Calculations on AgPN2 (I-42d) (at 300 K) with DFT (r2SCAN) yield a κ_L along a of 16 W/(m·K), a lattice thermal conductivity κ_l in the b direction of 16 W/(m·K) and a lattice thermal conductivity κ_l in the c direction of 15 W/(m·K).

Calculations on tetragonal Bi₂TbO₄I (P4/mmm, tetragonal) (at 600 K) with DFT (r2SCAN) yield a κ_L along a of 3.7 W/(m·K), a lattice thermal conductivity κ_l in the b direction of 3.7 W/(m·K) and a lattice thermal conductivity κ_l in the c direction of 0.73 W/(m·K).

Calculations on trigonal calcium manganese ruthenium oxide CaMnRuO₆ (P312, trigonal) (at 600 K) with r²SCAN+U (remark: metallic, and in good metals electrons carry most of the heat; the lattice part leaves out scattering by electrons, so may be too high) yield a lattice component of thermal conductivity (κ_l) of 2.8 W/(m·K), a lattice thermal conductivity κ_pure of isotopically pure material of 2.8 W/(m·K), a lattice contribution to the thermal conductivity with 100 nm grains of 2.4 W/(m·K), a phonon thermal diffusivity D_ph of 0.87 mm²/s, a volumetric specific heat at constant volume of 3.16 MJ/(m³ K) and a heat-capacity-weighted phonon–phonon linewidth in per cent of frequency of 4.9.

Calculations on orthorhombic scandium aluminum oxide Sc₃AlO₆ (Cmc2₁, orthorhombic) (at 600 K) with DFT (r2SCAN) yield a lattice component of thermal conductivity (κ_l) of 2.8 W/(m·K), a lattice thermal conductivity κ_pure of isotopically pure material of 2.8 W/(m·K), a lattice contribution to the thermal conductivity with 100 nm grains of 2.6 W/(m·K), a phonon thermal diffusivity D_ph of 0.82 mm²/s, a volumetric specific heat at constant volume of 3.48 MJ/(m³ K) and a heat-capacity-weighted phonon–phonon linewidth in per cent of frequency of 5.1.

Calculations on orthorhombic Ca₂Sb₂O₇ (Imma, orthorhombic) (at 300 K) with DFT (r2SCAN) yield a κ_L along a of 2.8 W/(m·K), a lattice thermal conductivity κ_l in the b direction of 3.4 W/(m·K) and a lattice thermal conductivity κ_l in the c direction of 2.5 W/(m·K).

Calculations on GaAlO3 (Pna21) (at 300 K) with DFT (r2SCAN) yield a lattice component of thermal conductivity (κ_l) of 4.4 W/(m·K), a lattice thermal conductivity κ_pure of isotopically pure material of 4.4 W/(m·K), a lattice contribution to the thermal conductivity with 100 nm grains of 3.4 W/(m·K), a phonon thermal diffusivity D_ph of 1.5 mm²/s, a volumetric specific heat at constant volume of 2.97 MJ/(m³ K) and a heat-capacity-weighted phonon–phonon linewidth in per cent of frequency of 1.7.

With DFT (r2SCAN), we obtain for tetragonal strontium cobalt nitride Sr₂CoN₂ (I4/mmm, tetragonal) (at 600 K) a lattice component of thermal conductivity (κ_l) of 3.6 W/(m·K), a lattice thermal conductivity κ_pure of isotopically pure material of 3.6 W/(m·K), a lattice contribution to the thermal conductivity with 100 nm grains of 3.0 W/(m·K), a phonon thermal diffusivity D_ph of 1.7 mm²/s, a volumetric specific heat at constant volume of 2.13 MJ/(m³ K) and a heat-capacity-weighted phonon–phonon linewidth in per cent of frequency of 4.4.

Calculations on hexagonal Sr₃SbN (P6₃/mmc, hexagonal) (at 300 K) with r²SCAN+rVV10 yield a lattice component of thermal conductivity (κ_l) of 2.8 W/(m·K), a lattice thermal conductivity κ_pure of isotopically pure material of 2.8 W/(m·K), a lattice contribution to the thermal conductivity with 100 nm grains of 2.4 W/(m·K), a phonon thermal diffusivity D_ph of 2.1 mm²/s, a volumetric specific heat at constant volume of 1.37 MJ/(m³ K) and a heat-capacity-weighted phonon–phonon linewidth in per cent of frequency of 2.8.

With r²SCAN+rVV10, we obtain for monoclinic BaAsSe₃ (P2₁/c, monoclinic) (at 600 K) a lattice component of thermal conductivity (κ_l) of 0.53 W/(m·K), a lattice thermal conductivity κ_pure of isotopically pure material of 0.53 W/(m·K), a lattice contribution to the thermal conductivity with 100 nm grains of 0.46 W/(m·K), a phonon thermal diffusivity D_ph of 0.39 mm²/s, a volumetric specific heat at constant volume of 1.36 MJ/(m³ K) and a heat-capacity-weighted phonon–phonon linewidth in per cent of frequency of 5.4.

Calculations on BaAl2S4 (Cccm) (at 600 K) with r²SCAN+rVV10 yield a κ_L along a of 4.5 W/(m·K), a lattice thermal conductivity κ_l in the b direction of 1.5 W/(m·K) and a lattice thermal conductivity κ_l in the c direction of 1.4 W/(m·K).

Calculations on Ca2ZrTiGe2O10 (P-1) (at 300 K) with DFT (r2SCAN) yield a lattice component of thermal conductivity (κ_l) of 3.2 W/(m·K), a lattice thermal conductivity κ_pure of isotopically pure material of 3.2 W/(m·K), a lattice contribution to the thermal conductivity with 100 nm grains of 2.7 W/(m·K), a phonon thermal diffusivity D_ph of 1.3 mm²/s, a volumetric specific heat at constant volume of 2.47 MJ/(m³ K) and a heat-capacity-weighted phonon–phonon linewidth in per cent of frequency of 3.2.

Calculations on hexagonal niobium nitride Nb₅N₆ (P6₃/mcm, hexagonal) (at 600 K) with DFT (r2SCAN) (remark: metallic, and in good metals electrons carry most of the heat; by r2SCAN, their part is 4.7 W/(m K) at 300 K; the lattice part leaves out scattering by electrons, so may be too high) yield a κ_L along a of 5.9 W/(m·K), a lattice thermal conductivity κ_l in the b direction of 5.9 W/(m·K) and a lattice thermal conductivity κ_l in the c direction of 5.3 W/(m·K).

Calculations on trigonal Er₂O₂Se (P3̄m1, trigonal) (at 300 K) with DFT (r2SCAN) yield a lattice component of thermal conductivity (κ_l) of 15 W/(m·K), a lattice thermal conductivity κ_pure of isotopically pure material of 16 W/(m·K), a lattice contribution to the thermal conductivity with 100 nm grains of 9.7 W/(m·K), a phonon thermal diffusivity D_ph of 7.2 mm²/s, a volumetric specific heat at constant volume of 2.14 MJ/(m³ K) and a heat-capacity-weighted phonon–phonon linewidth in per cent of frequency of 0.98.

Calculations on monoclinic Mg₃PtO₈B₂ (C2/m, monoclinic) (at 600 K) with DFT (r2SCAN) yield a lattice component of thermal conductivity (κ_l) of 11 W/(m·K), a lattice thermal conductivity κ_pure of isotopically pure material of 11 W/(m·K), a lattice contribution to the thermal conductivity with 100 nm grains of 7.9 W/(m·K), a phonon thermal diffusivity D_ph of 2.9 mm²/s, a volumetric specific heat at constant volume of 3.66 MJ/(m³ K) and a heat-capacity-weighted phonon–phonon linewidth in per cent of frequency of 2.1.

Calculations on monoclinic PdSiSe₃ (C2/m, monoclinic) (at 600 K) with r²SCAN+rVV10 yield a κ_L along a of 0.51 W/(m·K), a lattice thermal conductivity κ_l in the b direction of 10 W/(m·K) and a lattice thermal conductivity κ_l in the c direction of 0.63 W/(m·K).

Calculations on Mg2ZnN2 (I4/mmm) (at 600 K) with DFT (r2SCAN) yield a lattice component of thermal conductivity (κ_l) of 8.3 W/(m·K), a lattice thermal conductivity κ_pure of isotopically pure material of 8.6 W/(m·K), a lattice contribution to the thermal conductivity with 100 nm grains of 6.1 W/(m·K), a phonon thermal diffusivity D_ph of 2.6 mm²/s, a volumetric specific heat at constant volume of 3.25 MJ/(m³ K) and a heat-capacity-weighted phonon–phonon linewidth in per cent of frequency of 3.5.